r2SCAN meta-GGA gives Sn on Hf's site next to a vacancy of O in monoclinic HfO2 [P21/c] (on the O site with 3 Hf neighbours at a mean 2.08 Å, net spin 0 μB at charge 0 and 1 μB at charge -1) (remark: such values missed their lab check) an energy released on relaxing charge state 0 from the equilibrium geometry of charge state -1 to its own of 0.88 eV, a S (q = 0, from the q = -1 geometry) of 27, an effective vibrational energy ħΩ of the charge 0 state along the 0/-1 configuration coordinate of 26 meV and an effective vibrational energy ħΩ of the charge -1 state along the 0/-1 configuration coordinate of 24 meV.